{"compound": "Pb2SnMgSe4", "space_group": "Pm, no. 6", "method": "GGA-PBEsol", "bulk modulus [GPa]": 23}
{"compound": "Sr2FeH6", "space_group": "Fm-3m", "method": "PET-OMAD-S (machine-learned potential)", "bulk modulus [GPa]": 49}
{"compound": "ordered ZnSe0.25Te0.75", "space_group": "P4/mmm, no. 123", "method": "DFT-LDA", "bulk modulus [GPa]": 71}
{"compound": "Z-phase TaCrN", "space_group": "P4/nmm", "method": "HISS", "bulk modulus [GPa]": 348}
{"compound": "MgCd4Se5", "space_group": "I-4m2", "method": "GGA-PBEsol", "bulk modulus [GPa]": 51}
{"compound": "AgInTe2", "space_group": "P-4m2, no. 115", "method": "r²SCAN", "bulk modulus [GPa]": 42, "measured": "AgInTe2 (chalcopyrite, I-42d): bulk modulus = 29.6 GPa"}
{"compound": "Au2ZnGeTe2Se2", "space_group": "P1", "method": "PET-MAD-S 1.6 (machine-learned potential)", "bulk modulus [GPa]": 21}
{"compound": "BSi2Sb", "space_group": "I-42d", "method": "SevenNet-0 (machine-learned potential)", "bulk modulus [GPa]": 79}
{"compound": "KTlS5", "space_group": "Cm, no. 8", "method": "MACE-MPA-0 (machine-learned potential)", "bulk modulus [GPa]": 7}
{"compound": "Ti2MoAu", "space_group": "Ama2, no. 40", "method": "GGA-PBEsol", "bulk modulus [GPa]": 187}
{"compound": "Lu3ScS4F4", "space_group": "I4mm", "method": "SevenNet-0+D3(BJ) (machine-learned potential)", "bulk modulus [GPa]": 115}
{"compound": "Lu4O4HF3", "space_group": "Pm, no. 6", "method": "GGA-PBEsol", "bulk modulus [GPa]": 146}
{"compound": "MgBe3Se4", "space_group": "P-43m, no. 215", "method": "r²SCAN", "bulk modulus [GPa]": 71}
{"compound": "W2RuNi", "space_group": "P4/mmm, no. 123", "method": "PET-OMat-S (machine-learned potential)", "bulk modulus [GPa]": 275}
{"compound": "Cu2CdSiSTe2Se", "space_group": "Cm, no. 8", "method": "GGA-PBEsol", "bulk modulus [GPa]": 64}
{"compound": "ordered CuSn0.5Si0.5As2", "space_group": "I-42m, no. 121", "method": "GGA-PBEsol", "bulk modulus [GPa]": 76}
{"compound": "Ti3Pt4", "space_group": "I4/mmm, no. 139", "method": "MACE-MPA-0 (machine-learned potential)", "bulk modulus [GPa]": 166}
{"compound": "Mn2GaB6", "space_group": "R-3m, no. 166", "method": "HSE", "bulk modulus [GPa]": 169}
{"compound": "CaAg2Se2", "space_group": "P-3m1, no. 164", "method": "GGA-PBEsol", "bulk modulus [GPa]": 61}
{"compound": "Sr2AgCu", "space_group": "R3m, no. 160", "method": "MACE-MPA-0 (machine-learned potential)", "bulk modulus [GPa]": 19}
{"compound": "ScS", "space_group": "P-6m2, no. 187", "method": "GGA-PBEsol", "bulk modulus [GPa]": 106}
{"compound": "Li2BaP2", "space_group": "I4/mmm, no. 139", "method": "PET-OMAD-S (machine-learned potential)", "bulk modulus [GPa]": 43}
{"compound": "Sr2Cu2In", "space_group": "Immm, no. 71", "method": "GGA-PBEsol", "bulk modulus [GPa]": 43}
{"compound": "K2Zn2AsSb", "space_group": "P-6m2", "method": "GAM", "bulk modulus [GPa]": 22}